First-principles data

Formula  Space group  Case  Method  Volume [Å³/atom]
trigonal Nb₂C  P-3m1  -  rev-vdW-DF2  14.0
tetragonal PbBe₂GeSb₄  I-4  -  r2SCAN meta-GGA  27.3
tetragonal ZrMg₂Sc₃  P4/mmm  -  r2SCAN meta-GGA  23.7
antiperovskite Li₃OCl  -  -  r2SCAN meta-GGA  11.4
monoclinic Ga₄Pr₃LaO₁₂  Pm  -  r2SCAN meta-GGA  11.7
orthorhombic RhLa₂  Pnma  -  r2SCAN meta-GGA  28.4
rhombohedral SnCuSbTe₃  R3m  spin-restricted  r2SCAN+rVV10  29.3
Au3PTe2S2  Pmn21  no spin  r2SCAN meta-GGA  26.6